Simulation summary

| Compound | Space group | System | Theory | Remark | Result |
|---|---|---|---|---|---|
| yttrium orthotantalate | Cmc2₁ | - | PBEsol | - | CBM effective mass 1.64 m_e |
| CoHfZn | Cmcm | under uniaxial strain of +1.5% in the [100] direction, other dimensions fixed | HSE06 | without LO-TO splitting | highest optical phonon frequency at Γ 260 cm⁻¹ |
| RbCdCl3 | P63/mmc | - | r2SCAN | - | calculated direct band gap 4.239 eV |
| AlCaZn | P6̄2m | - | PET-MAD-S 1.6 (machine-learned potential) | - | lowest ω_opt(Γ) (< 0 if imaginary) 100.2 cm⁻¹ |
| Sn₂TaV | I4mm | at p = 3 GPa | HISS | - | mean atomic volume 20.0 Å³ per atom |
| InGa2AlN2P2 | Pm | - | PBEsol | - | heat of formation -0.28 eV atom⁻¹ |
| BiIn₂SbSe₄ | P2/m | - | PET-OMAD-S (machine-learned potential) | - | mean atomic volume 26.8 Å³ per atom |
| AlAuTiZn | Pmmm | - | HSE06 | - | mean atomic volume 15.7 Å³ per atom |
| Nb₅O₁₂TaZr₂ | P1 | - | PBEsol | - | lowest ω_opt(Γ) (< 0 if imaginary) 116.0 cm⁻¹ |
| Ag₃CuIn | Cm | - | PET-OMAD-S (machine-learned potential) | - | isotropic aggregate VS 1.539 km/s; θD from the mean sound velocity 203.8 K |
| MoIr5 | Cmmm | at 4 GPa | GAM | - | mean atomic volume 14.3 Å³ per atom |
| AuCu₄Pd | F4̄3m | - | HSE06 | - | electronic density of states near the Fermi level (within about 0.2 eV) 0.297 states/eV per atom; modulus of rigidity (Hill average) 55.75 GPa; aggregate Young's modulus Y (VRH) 147.3 GPa; elastic stiffness coefficient c11 196.8 GPa; elastic stiffness coefficient c12 106.9 GPa; elastic stiffness coefficient c44 64.38 GPa |